Computed values

compound; symmetry; case; observed; theory; result
MnCO3; Pnma; transition: Néel; MnCO3 (R-3c): Curie-Weiss temperature -40 K; r²SCAN+U fit to orders; "Weiss constant from a fit to ordered spin states -61 K; magnon bandwidth from energy mapping 6 meV; magnon speed from a fit to the energies of magnetic configurations 2.6 km/s"
K2HfP2; Ibam; -; -; PBE; total magnetic moment per atom 0.00 μB per atom
Cs2NaGdCl6 double perovskite; -; -; -; r²SCAN+rVV10; average volume per atom 30.6 A^3/atom
Fe5O8; C2/m; -; -; r²SCAN+U; "largest local moment 3.88 μB; μ_0M_s 0.33 T; ferromagnetic stabilization energy relative to the lowest competing magnetic order -254 meV per magnetic atom"